First-principles data

When GeSn2Te3 in P-3m1, trigonal (+1.2% uniaxial strain along [1-100]) is calculated with LDA, the mean atomic volume is 28 Å³ per atom.
When CSi5 in I-4m2, tetragonal (-1% uniaxial strain along [001]) is calculated with PBEsol, the mean atomic volume is 16 Å³ per atom.
We ran PBE on HgPbSSe in Pmm2, orthorhombic and found that its mean atomic volume is 34 Å³ per atom.
We ran GFN1-xTB (tight binding) on As3Ga5P2 in Imm2, orthorhombic (-2% uniaxial strain along [010]) and found that its mean atomic volume is 23 Å³ per atom.
We ran r²SCAN+D3(BJ) on As2B4InN3 in Cm, monoclinic and found that its mean atomic volume is 14 Å³ per atom.
We ran PET-OMat-S (machine-learned potential) on gamma-HTi in P42/mmc, tetragonal (at 5 GPa) and found that its mean atomic volume is 10 Å³ per atom.
When Ta2NbWMo2 in Cmm2 is calculated with r²SCAN, the mean atomic volume is 17 Å³ per atom.
When Ag6AsPS6 in R3, rhombohedral is calculated with PBEsol, the mean atomic volume is 20 Å³ per atom.